First-principles data

Within r2SCAN, rhombohedral Ca2AgO6I (R3) (uniaxial [1-100] strain of +1.5%) (remark: doubtful: this method may have relaxed the cell to another structure than the given one) is found to have a minimum optical phonon frequency ω_min at the Γ point (imaginary modes negative) of 35.49 1/cm and a ⟨ε_∞⟩ of 3.763.